{"compound": "BaSi6N8", "space_group": "Imm2", "method": "an optimally tuned hybrid (PBE-based, with a spin-orbit correction)", "calculated excess of the least direct gap over the band gap, by the optimally tuned hybrid [eV]": 0.43}
{"compound": "YAlO3", "space_group": "Pnma", "method": "HSE06", "calculated least direct gap [eV]": 7.35}
{"compound": "Zn3Mo2O9", "space_group": "P21/m, #11", "method": "Boltzmann equation in r²SCAN+U", "mean width of the phonons, as a share of their frequency, at 300 K by the Boltzmann equation in r2SCAN+U [%]": 9.40}
{"compound": "Ni4BeZn3", "space_group": "P4/mmm", "system": "(104) surface, no spin", "method": "r2SCAN", "work function [eV]": 4.91}
{"compound": "BaSeO4", "space_group": "Pnma, #62", "method": "DD-r²SCANH with spin-orbit coupling", "calculated band gap [eV]": 8.24}
{"compound": "BaSiTeO6", "space_group": "P312, #149", "method": "HSE06", "calculated least direct gap [eV]": 5.65, "calculated band gap with spin-orbit coupling [eV]": 5.44, "density [g/cm³]": 5.17, "energy above competing phases [meV/atom]": 24}
{"compound": "AgAl5S8", "space_group": "P-4, #81", "method": "r2SCAN", "highest zone-centre line's slope with pressure [cm⁻¹ per GPa]": 5.28, "highest zone-centre line's Grüneisen parameter": 0.49, "highest Raman-active line's slope with pressure [cm⁻¹ per GPa]": 5.28, "least Grüneisen parameter of a zone-centre line above 50 cm⁻¹": -0.31, "bulk modulus under hydrostatic pressure [GPa]": 50, "highest vibration at Γ, without the longitudinal shift [cm⁻¹]": 530}
{"compound": "BaPtBi", "space_group": "P-6m2", "method": "r²SCAN+rVV10", "magnetic moment [μB/atom]": 0.00}